Calculated properties

When Ta3Au (P4/mmm, No. 123) is calculated with HSE03, the DOS within ~0.2 eV of EF is 0.736 states/eV per atom and the mean carrier speed at the Fermi energy is 4.299 10⁵ m/s.
When MgLa3Y2 (P4/mmm) is calculated with TASK, the DOS within ~0.2 eV of EF is 1.213 states/eV per atom.
When the (100) surface of MgLu2Ge2 (P4/mbm) (14.1 Å film) is calculated with BEEF-vdW, the DOS within ~0.2 eV of EF is 0.355 states/eV per atom.
When the (1 1 0) RuCo4Al5 surface (P4/mmm, No. 123) (8.1 Å thick film) is calculated with HSE, the DOS within ~0.2 eV of EF is 0.364 states/eV per atom.
When the (10-10) Mg5Bi surface (P-62m, No. 189) (14.4 Å thick film) is calculated with GGA-PBEsol, the DOS within ~0.2 eV of EF is 0.566 states/eV per atom.
When Au3In3Sn2 (Pmm2, No. 25) is calculated with r2SCAN-L, the DOS within ~0.2 eV of EF is 0.407 states/eV per atom.
We ran r²SCAN on the (010) surface of Sc2ZrCoCu2Al3 (Amm2) (22.6 Å film) and found that its DOS within ~0.2 eV of EF is 0.825 states/eV per atom.
We ran HSE on LaYAuZn (P4mm, No. 99) and found that its DOS within ~0.2 eV of EF is 0.613 states/eV per atom and its mean carrier speed at the Fermi energy is 3.943 10⁵ m/s.
We ran r2SCAN+SOC on Au4Al (Cmmm) and found that its DOS within ~0.2 eV of EF is 0.281 states/eV per atom.
We ran HISS on the (1 1 0) Ta5Ru3 surface (P4/mmm, No. 123) (4.5 Å thick film) (remark: doubtful) and found that its DOS within ~0.2 eV of EF is 0.787 states/eV per atom.
When the (0 1 0) La4AuBr5 surface (C2/m, No. 12) (8.1 Å thick film) is calculated with GGA-PBEsol, the DOS within ~0.2 eV of EF is 0.717 states/eV per atom.
When monoclinic VTe2 (C2/m, No. 12) is calculated with HSE03, the DOS within ~0.2 eV of EF is 0.285 states/eV per atom, the DOS spin polarization near EF is -10.79 % and the largest local magnetic moment (spin contribution) is 2.156 Bohr magnetons.
When a sheet of Fe2NiTe2 (Ibam) (2 layers) is calculated with BEEF-vdW, the DOS within ~0.2 eV of EF is 0.950 states/eV per atom, the DOS spin polarization near EF is -23.16 % and the largest local magnetic moment (spin contribution) is 2.659 Bohr magnetons.
When the (0 0 1) TaCuGe surface (Pnma, No. 62) (11.1 Å thick film) is calculated with HSE, the DOS within ~0.2 eV of EF is 0.341 states/eV per atom.
When the (0 0 1) NiCu8 surface (I4/mmm, No. 139) (3.6 Å thick film) is calculated with GGA-PBEsol, the DOS within ~0.2 eV of EF is 0.472 states/eV per atom.
When the (0 0 1) Hf5Ru6Sn surface (Immm, No. 71) (6.8 Å thick film) is calculated with optB88-vdW, the DOS within ~0.2 eV of EF is 0.747 states/eV per atom.